We ran transition-state theory on HSE06-D3(BJ)//r²SCAN+rVV10 on MoO2Cl2 adsorbed on a full inhibitor layer of pivalic acid (bound by tBuCOOH + OH* → C5H9O2* + H2O; 2.8 per nm²), less one molecule per cell, on amorphous SiO2 with 4.1 OH per nm² (1.45 nm² cell) (remark: not checked against measurements; one patch of a glass that a learned potential made; the slab has a lower form; with estimated vibrations) and found that its log10(k_des/s⁻¹) for molecular desorption at 250 °C is 10.4 and its log10(k_des/s⁻¹) for molecular desorption at 400 °C is 12.2.